Calculated properties

GaSeBr in P2$_1$/m was studied in r2SCAN+D3(BJ), where its hole conductivity effective mass (directional harmonic mean) equals 0.819 m₀.
Within PET-OMat-S (machine-learned potential), Al$_8$Mg in I4/mmm is found to have a stiffness matrix element C44 of 21.99 GPa, a Poisson's ratio (Voigt–Reuss–Hill average) of 0.360, a longitudinal sound velocity v$_l$ (polycrystalline) of 6.187 km s⁻¹, an isotropic aggregate V$_S$ of 2.896 km s⁻¹ and a θ$_D$ from elastic constants of 377.1 K.